First-principles data

Formula & System & Functional & Remark & Arrhenius desorption activation energy of the intact molecule at 250 °C [eV] & log10(k$_{des}$/s⁻¹) for molecular desorption at 150 °C & log10(k$_{des}$/s⁻¹) for molecular desorption at 250 °C & log10(k$_{des}$/s⁻¹) for molecular desorption at 350 °C \\
\hline
amorphous SiO2 with 4.1 OH per nm², carrying the product of O-H* + RuCp2 → O-Ru(C5H5)* + CpH & H2 adsorbed, surface cell area 1.45 nm² & transition-state theory on HSE06-D3(BJ)//r2SCAN+rVV10 & not checked against measurements; one patch of a glass that a learned potential made; the precursor's own reaction is doubtful; the slab has a lower form & 0.28 & 11.9 & 12.5 & 13.0 \\